First-principles data

Crystal; Symmetry; Theory; Result
Li8BaPt4; I4/mmm; DFT (r2SCAN); "density 7.42 g/cm³; energy above competing phases 6 meV/atom; cohesive energy 3.40 eV/atom; states at Fermi level 0.30 per eV per atom"
Ni5Ge2Si3; P21/c, no. 14; DFT (r2SCAN); net moment 0.0 μB/atom